Ti substituting for Al at the Σ5 (310)[001] symmetric tilt grain boundary in CsCl-type RhAl, one solute atom per 0.84 nm² | RPBE (remark: not checked against measurements) | solute segregation energy to the energetically preferred site from a substitutional site in bulk RhAl (negative if bound): -0.32 eV